Computed values

## C5HfTa3W (Imm2)
GGA-PBE results
remark: doubtful: it includes the strain energy of another functional's geometry
mixing energy relative to Ta4WC5 and Hf4WC5 in the Immm structure: -13.27 meV per atom